First-principles data

We ran rev-vdW-DF2 on CH2CCCHCHC adsorbed on Rh(211) and found that its minimum bond length from adsorbed-species carbon to surface rhodium is 1.94 Å and its largest C-C bond length inside the adsorbate is 1.45 Å.